DFT results

scalar-relativistic r2SCAN predicts that an isolated pair of neutral Ru and I atoms (lowest electronic state found, relative to the separate atoms) (remark: not checked against measurements) has a V(r = 2.4 Å) of -2.864 eV. scalar-relativistic PBE0 predicts that a neutral Li atom interacting with a neutral W atom in vacuum (state: lowest found, energy reference: free atoms) (remark: not checked against measurements; lacks spin-orbit coupling, which matters here) has a V(r = 1.3 Å) of 8.645 eV, a V(r = 1.4 Å) of 6.257 eV, a V(r = 1.5 Å) of 4.770 eV, a V(r = 1.6 Å) of 3.199 eV, a V(r = 1.8 Å) of 1.063 eV and a V(r = 2 Å) of -0.161 eV. scalar-relativistic CCSD(T) gives an isolated pair of neutral Ni and W atoms (lowest electronic state found, relative to the separate atoms) (remark: not checked against measurements; less sure, as one determinant describes the pair poorly) a V(r = 0.7 Å) of 715.1 eV and a V(r = 0.9 Å) of 228.0 eV. scalar-relativistic PBE0 predicts that an isolated pair of neutral Ti and Te atoms (lowest electronic state found, relative to the separate atoms) (remark: not checked against measurements) has a V(r = 0.25 Å) of 11589.0 eV, a V(r = 0.3 Å) of 7463.4 eV, a V(r = 0.35 Å) of 5035.9 eV, a V(r = 0.4 Å) of 3535.0 eV, a V(r = 0.45 Å) of 2569.3 eV and a V(r = 0.5 Å) of 1909.9 eV. scalar-relativistic CCSD(T) gives a neutral Ba atom interacting with a neutral Ir atom in vacuum (state: lowest found, energy reference: free atoms) (remark: not checked against measurements) a V(r = 0.45 Å) of 6267.3 eV, a V(r = 0.5 Å) of 4527.2 eV, a V(r = 0.7 Å) of 1449.3 eV, a V(r = 1 Å) of 336.0 eV and a V(r = 1.1 Å) of 209.6 eV. scalar-relativistic r2SCAN predicts that a neutral Sr atom interacting with a neutral Tc atom in vacuum (state: lowest found, energy reference: free atoms) (remark: not checked against measurements; r2SCAN's free Tc atom has a configuration that isn't the lowest in CCSD(T)) has a V(r = 1.6 Å) of 10.75 eV, a V(r = 1.8 Å) of 3.372 eV, a V(r = 2 Å) of 0.602 eV, a V(r = 2.2 Å) of -0.543 eV and a V(r = 2.4 Å) of -1.021 eV. scalar-relativistic MP2 gives a neutral Br atom interacting with a neutral Pd atom in vacuum (state: lowest found, energy reference: free atoms) (remark: not checked against measurements) a V(r = 0.45 Å) of 3316.8 eV, a V(r = 0.6 Å) of 1296.5 eV, a V(r = 0.7 Å) of 772.3 eV, a V(r = 0.8 Å) of 476.4 eV, a V(r = 0.9 Å) of 293.5 eV and a V(r = 1 Å) of 179.3 eV. scalar-relativistic MP2 gives a neutral Sb atom interacting with a neutral Cs atom in vacuum (state: lowest found, energy reference: free atoms) (remark: not checked against measurements) a V(r = 0.45 Å) of 5059.4 eV, a V(r = 0.5 Å) of 3735.7 eV, a V(r = 0.6 Å) of 2085.1 eV, a V(r = 0.7 Å) of 1247.6 eV, a V(r = 0.8 Å) of 799.5 eV and a V(r = 0.9 Å) of 513.0 eV. scalar-relativistic r2SCAN predicts that a neutral As atom interacting with a neutral Nb atom in vacuum (state: lowest found, energy reference: free atoms) (remark: not checked against measurements) has a V(r = 1.3 Å) of 43.23 eV, a V(r = 1.4 Å) of 27.13 eV, a V(r = 1.5 Å) of 16.60 eV, a V(r = 1.6 Å) of 9.555 eV, a V(r = 1.8 Å) of 1.093 eV and a V(r = 2 Å) of -2.282 eV. scalar-relativistic r2SCAN predicts that a neutral Te atom interacting with a neutral I atom in vacuum (state: lowest found, energy reference: free atoms) (remark: not checked against measurements) has a V(r = 2.4 Å) of -1.702 eV. scalar-relativistic r2SCAN gives a neutral Fe atom interacting with a neutral Re atom in vacuum (state: lowest found, energy reference: free atoms) (remark: not checked against measurements) a V(r = 0.3 Å) of 10658.4 eV, a V(r = 0.35 Å) of 7057.1 eV, a V(r = 0.4 Å) of 4768.6 eV, a V(r = 0.45 Å) of 3320.3 eV, a V(r = 0.5 Å) of 2377.6 eV and a V(r = 0.6 Å) of 1279.5 eV. scalar-relativistic PBE0 predicts that a neutral Sb atom interacting with a neutral Pt atom in vacuum (state: lowest found, energy reference: free atoms) (remark: not checked against measurements) has a V(r = 0.4 Å) of 8589.2 eV, a V(r = 0.45 Å) of 5979.5 eV, a V(r = 0.5 Å) of 4308.8 eV, a V(r = 0.6 Å) of 2399.9 eV, a V(r = 0.7 Å) of 1383.4 eV and a V(r = 0.8 Å) of 819.9 eV. scalar-relativistic Hartree-Fock predicts that a neutral He atom interacting with a neutral O atom in vacuum (state: lowest found, energy reference: free atoms) (remark: not checked against measurements) has a V(r = 0.05 Å) of 3434.1 eV, a V(r = 0.07 Å) of 2217.4 eV, a V(r = 0.1 Å) of 1353.7 eV, a V(r = 0.125 Å) of 972.9 eV, a V(r = 0.15 Å) of 728.9 eV and a V(r = 0.2 Å) of 438.3 eV. scalar-relativistic r2SCAN gives a neutral F atom interacting with a neutral Hf atom in vacuum (state: lowest found, energy reference: free atoms) (remark: not checked against measurements; lacks spin-orbit coupling, which matters here) a V(r = 0.8 Å) of 159.5 eV, a V(r = 0.9 Å) of 92.49 eV, a V(r = 1 Å) of 54.05 eV, a V(r = 1.1 Å) of 30.42 eV, a V(r = 1.2 Å) of 15.53 eV and a V(r = 1.3 Å) of 6.047 eV. scalar-relativistic Hartree-Fock predicts that a neutral K atom interacting with a neutral Sb atom in vacuum (state: lowest found, energy reference: free atoms) (remark: not checked against measurements) has a V(r = 0.6 Å) of 1015.7 eV, a V(r = 0.7 Å) of 603.4 eV, a V(r = 0.8 Å) of 379.5 eV, a V(r = 0.9 Å) of 251.9 eV, a V(r = 1 Å) of 173.1 eV and a V(r = 1.1 Å) of 120.8 eV. scalar-relativistic ωB97M-V predicts that an isolated pair of neutral Al atoms (lowest electronic state found, relative to the separate atoms) (remark: not checked against measurements) has a V(r = 0.1 Å) of 12489.5 eV, a V(r = 0.125 Å) of 8770.5 eV, a V(r = 0.15 Å) of 6474.1 eV, a V(r = 0.2 Å) of 3829.8 eV, a V(r = 0.25 Å) of 2414.1 eV and a V(r = 0.3 Å) of 1602.9 eV. scalar-relativistic CCSD(T) gives a neutral Ca atom interacting with a neutral Lu atom in vacuum (state: lowest found, energy reference: free atoms) (remark: not checked against measurements) a V(r = 0.45 Å) of 2597.2 eV, a V(r = 0.5 Å) of 1848.1 eV, a V(r = 0.6 Å) of 1007.3 eV, a V(r = 0.7 Å) of 590.0 eV, a V(r = 0.8 Å) of 355.6 eV and a V(r = 0.9 Å) of 219.6 eV. scalar-relativistic r2SCAN predicts that a neutral F atom interacting with a neutral Kr atom in vacuum (state: lowest found, energy reference: free atoms) (remark: not checked against measurements) has a V(r = 1.6 Å) of 3.141 eV, a V(r = 1.8 Å) of 1.003 eV, a V(r = 2 Å) of 0.128 eV, a V(r = 2.2 Å) of -0.170 eV and a V(r = 2.4 Å) of -0.227 eV. scalar-relativistic CCSD(T) predicts that an isolated pair of neutral Zr atoms (lowest electronic state found, relative to the separate atoms) (remark: not checked against measurements) has a V(r = 1 Å) of 198.6 eV, a V(r = 1.1 Å) of 125.7 eV, a V(r = 1.2 Å) of 79.92 eV, a V(r = 1.3 Å) of 50.23 eV, a V(r = 1.4 Å) of 30.69 eV and a V(r = 1.5 Å) of 17.93 eV. scalar-relativistic Hartree-Fock predicts that a neutral Cr atom interacting with a neutral Fe atom in vacuum (state: lowest found, energy reference: free atoms) (remark: not checked against measurements) has a V(r = 1.8 Å) of 4.443 eV and a V(r = 2 Å) of 2.562 eV. scalar-relativistic LDA predicts that a neutral Ti atom interacting with a neutral Au atom in vacuum (state: lowest found, energy reference: free atoms) (remark: not checked against measurements) has a V(r = 0.3 Å) of 9721.3 eV, a V(r = 0.35 Å) of 6501.8 eV, a V(r = 0.4 Å) of 4450.5 eV, a V(r = 0.45 Å) of 3128.7 eV, a V(r = 0.5 Å) of 2263.3 eV and a V(r = 0.6 Å) of 1255.8 eV. scalar-relativistic MP2 predicts that a neutral Mn atom interacting with a neutral Kr atom in vacuum (state: lowest found, energy reference: free atoms) (remark: not checked against measurements) has a V(r = 0.35 Å) of 4191.2 eV, a V(r = 0.4 Å) of 2855.6 eV, a V(r = 0.45 Å) of 2018.3 eV, a V(r = 0.5 Å) of 1477.7 eV, a V(r = 0.6 Å) of 844.1 eV and a V(r = 0.7 Å) of 502.9 eV. scalar-relativistic r2SCAN predicts that an isolated pair of neutral Ni and As atoms (lowest electronic state found, relative to the separate atoms) (remark: not checked against measurements) has a V(r = 0.25 Å) of 9516.6 eV, a V(r = 0.3 Å) of 6243.5 eV, a V(r = 0.35 Å) of 4192.1 eV, a V(r = 0.4 Å) of 2834.0 eV, a V(r = 0.45 Å) of 1986.6 eV and a V(r = 0.5 Å) of 1441.9 eV. scalar-relativistic PBE0 predicts that an isolated pair of neutral Sc and Zr atoms (lowest electronic state found, relative to the separate atoms) (remark: not checked against measurements) has a V(r = 0.25 Å) of 8888.2 eV, a V(r = 0.3 Å) of 5872.7 eV, a V(r = 0.35 Å) of 4053.7 eV, a V(r = 0.4 Å) of 2789.8 eV, a V(r = 0.45 Å) of 1988.8 eV and a V(r = 0.5 Å) of 1465.7 eV. scalar-relativistic Hartree-Fock predicts that a neutral Zn atom interacting with a neutral Xe atom in vacuum (state: lowest found, energy reference: free atoms) (remark: not checked against measurements) has a V(r = 0.7 Å) of 774.9 eV, a V(r = 0.8 Å) of 472.3 eV, a V(r = 0.9 Å) of 289.4 eV, a V(r = 1 Å) of 180.8 eV, a V(r = 1.1 Å) of 116.7 eV and a V(r = 1.2 Å) of 77.73 eV. scalar-relativistic LDA gives a neutral Co atom interacting with a neutral Ta atom in vacuum (state: lowest found, energy reference: free atoms) (remark: not checked against measurements) a V(r = 0.3 Å) of 10722.1 eV, a V(r = 0.35 Å) of 7083.6 eV, a V(r = 0.4 Å) of 4770.9 eV, a V(r = 0.45 Å) of 3310.4 eV, a V(r = 0.5 Å) of 2362.3 eV and a V(r = 0.6 Å) of 1263.0 eV. scalar-relativistic Hartree-Fock gives a neutral F atom interacting with a neutral Co atom in vacuum (state: lowest found, energy reference: free atoms) (remark: not checked against measurements) a V(r = 0.9 Å) of 54.26 eV, a V(r = 1 Å) of 33.00 eV, a V(r = 1.1 Å) of 19.44 eV, a V(r = 1.2 Å) of 10.67 eV, a V(r = 1.3 Å) of 4.915 eV and a V(r = 1.4 Å) of 1.205 eV. scalar-relativistic MP2 gives a neutral Ca atom interacting with a neutral Cs atom in vacuum (state: lowest found, energy reference: free atoms) (remark: not checked against measurements) a V(r = 0.4 Å) of 3436.4 eV, a V(r = 0.45 Å) of 2509.5 eV, a V(r = 0.5 Å) of 1874.4 eV, a V(r = 0.6 Å) of 1064.4 eV, a V(r = 0.7 Å) of 643.8 eV and a V(r = 0.8 Å) of 417.5 eV. scalar-relativistic ωB97M-V predicts that a neutral Mn atom interacting with a neutral La atom in vacuum (state: lowest found, energy reference: free atoms) (remark: not checked against measurements) has a V(r = 1.3 Å) of 30.86 eV, a V(r = 1.4 Å) of 18.41 eV, a V(r = 1.5 Å) of 10.76 eV, a V(r = 1.6 Å) of 6.097 eV, a V(r = 1.8 Å) of 1.714 eV and a V(r = 2 Å) of 0.306 eV. scalar-relativistic Hartree-Fock predicts that a neutral Co atom interacting with a neutral Mo atom in vacuum (state: lowest found, energy reference: free atoms) (remark: not checked against measurements) has a V(r = 2 Å) of 3.556 eV. scalar-relativistic ωB97M-V gives a neutral Li atom interacting with a neutral Tc atom in vacuum (state: lowest found, energy reference: free atoms) (remark: not checked against measurements) a V(r = 0.1 Å) of 8805.4 eV, a V(r = 0.125 Å) of 6073.0 eV, a V(r = 0.15 Å) of 4393.2 eV, a V(r = 0.2 Å) of 2567.0 eV, a V(r = 0.25 Å) of 1667.7 eV and a V(r = 0.3 Å) of 1142.9 eV. scalar-relativistic MP2 gives a neutral P atom interacting with a neutral Sr atom in vacuum (state: lowest found, energy reference: free atoms) (remark: not checked against measurements) a V(r = 1.8 Å) of 5.008 eV, a V(r = 2 Å) of 1.742 eV and a V(r = 2.2 Å) of 0.277 eV.